Simulation summary

[r2SCAN+D3(BJ)] HfTiTe4 (P2/m), sheet, 3 layers: cleavage energy = 0.40 J/m2
[BEEF-vdW] Fe-Ni compound Fe3Ni2 (#53), (001)-oriented surface, film thickness 11.3 Å: magnetic moment = 1.88 μB/atom
[r2SCAN+D3(BJ)-ATM] RbTlS (rubidium thallium sulfide) (#156): volume = 33.7 Å³/atom
[r2SCAN] hafnium digermanide (HfGe2) (#153), substitutional zirconium on the hafnium site, substituted fraction x = 1/9: density of states within about 0.4 eV of the Fermi level = 0.342 states/eV per atom
[PET-OMat-S+D3(BJ) (machine-learned potential)] GaAl3PAs3 (#156), neutral copper interstitial, 32-atom cell, μ_i = μ_i(pure element): formation energy = 1.54 eV
[HSE03] Pt4CuSe8 (platinum copper selenide) (#166), substitutional phosphorus on the selenium site (3-fold site), substituted fraction x = 1/16: density of states within about 0.4 eV of the Fermi level = 0.189 states/eV per atom
[AM05] Cr-Mn-Pd compound CrMnPd6 (#123), substitutional antimony on the chromium site, substituted fraction x = 1/4: density of states within about 0.4 eV of the Fermi level = 1.106 states/eV per atom, spin polarisation near the Fermi level = 31.77 %, net spin moment of the cell = 26.12 μB, largest spin moment on one atom = 3.884 μB
[r2SCAN+SOC] La-Y-Pd-Cu compound LaYPdCu (#216), (110)-oriented surface, film thickness 5.0 Å (remark: doubtful: it includes the strain energy of another functional's geometry): surface energy = 0.83 J/m2